When cubic Sn3MgN4 (Pm-3m) is calculated with PET-OMat-S (machine-learned potential), the lowest Γ-point phonon frequency excluding acoustic modes (imaginary reported as negative) is 96.89 cm⁻¹. When Ga2AlAs3 (I-4m2) (-1.2% biaxial strain in the (001) plane) is calculated with r2SCAN, the lowest Γ-point phonon frequency excluding acoustic modes (imaginary reported as negative) is 76.20 cm⁻¹. When tetragonal Zn4NiZr5 (P4/mmm) is calculated with MACE-MPA-0 (machine-learned potential), the lowest Γ-point phonon frequency excluding acoustic modes (imaginary reported as negative) is 46.16 cm⁻¹. We ran PBEsol on orthorhombic W3In2O12 (Pbcn) and found that its lowest Γ-point phonon frequency excluding acoustic modes (imaginary reported as negative) is 12.81 cm⁻¹. When tetragonal AlCu4Ti5 (P4/mmm) is calculated with PBEsol, the lowest Γ-point phonon frequency excluding acoustic modes (imaginary reported as negative) is 68.74 cm⁻¹. We ran SevenNet-0 (machine-learned potential) on tetragonal HgPb4O5 (I4/m) and found that its lowest Γ-point phonon frequency excluding acoustic modes (imaginary reported as negative) is -128.1 cm⁻¹. When monoclinic Ni3PtFe4 (C2/m) is calculated with EAM (force field), the lowest Γ-point phonon frequency excluding acoustic modes (imaginary reported as negative) is 89.47 cm⁻¹. We ran MACE-MPA-0 (machine-learned potential) on monoclinic Ni2Se3 (P21/m) and found that its lowest Γ-point phonon frequency excluding acoustic modes (imaginary reported as negative) is 61.15 cm⁻¹.